- Ta3Zr2NbN3 [Cm, #8]: DFT-r2SCAN mean nearest-neighbour (NN) distance of niobium for a coordination number of 3 2.207 Å, mean nearest-neighbour (NN) distance of zirconium for a coordination number of 3 2.247 Å